First-principles data

Hf<sub>3</sub>ZrS<sub>5</sub>Te<sub>3</sub> (space group No. 156), Bi at the Te position (site 3 of 3), sublattice concentration 1/12 | r²SCAN+D3(BJ) | lattice parameter a 3.740 angstrom | lattice constant c 25.17 angstrom | average distance from the impurity site to the 3 nearest atoms 3.073 angstrom | lattice volume change on a per-atom basis -0.095 %
Zn3S2Se (space group P21), B substituting for Zn (site 2 of 3), 1 in 12 | HSE06 hybrid DFT (remark: doubtful) | cell spin magnetic moment 0.000 μ_B | maximum local spin moment 0.000 μ_B